Computed values

Compound & Symmetry & System & Method & Remark & Result & measured \\
\hline
NaZnAs & P4/nmm, No. 129 & - & r2SCAN+rVV10, without spin-orbit coupling, over all directions & - & electron effective mass 0.25 electron masses & - \\
GdWO4Cl & C2/m & - & HSE06 & - & computed band gap 4.58 eV & - \\
Hg3BeSe4 & I-42m, No. 121 & - & r2SCANh & - & volume 25.6 Å³ per atom & - \\
NaSbSe2 & R-3m, No. 166 & - & HSE06 & - & computed least direct gap 1.38 eV & NaSbSe2 (Fm-3m): band gap 1.3 eV (298 K, approximate) \\
CoThCl & R-3m & - & r2SCAN+rVV10 & - & magnetic moment 0.00 μB per atom & - \\
CrCu63 & Fm-3m, No. 225 & - & r2SCAN & - & magnetic moment 0.07 μB per atom & - \\
ZrMnSi & Pnma, No. 62 & (101) face & RPBE & - & adsorption energy of H by RPBE -0.92 eV; adsorption energy of S by RPBE -3.19 eV; adsorption energy of H less that of S by RPBE 2.27 eV & - \\
FeB2O4 & P-1, No. 2 & - & r2SCAN+U & - & density 4.14 g/cm³; energy above competing phases 17 meV/atom & - \\
Ru2B3 & P63/mmc, No. 194 & - & r2SCAN & - & density 8.32 g/cm³; energy above competing phases -28 meV/atom; cohesive energy 6.57 eV/atom; states at Fermi level 0.19 per eV per atom & density 8.32 g/cm³ (hexagonal, theoretical density from lattice) \\
Li2CoO2 & P-3m1 & - & HSE06 & - & computed band gap 4.24 eV & - \\
Ba8Ta7TcO16N8 & P4mm & - & HSE06 & - & computed band gap 2.11 eV & - \\
MnV15Si8O56 & R3, No. 146 & - & r2SCAN & the magnetic order is undecided & largest atomic moment 1.41 μB; magnetisation 0.02 T; lead of parallel spins over the best other order 0.0 meV per magnetic atom & - \\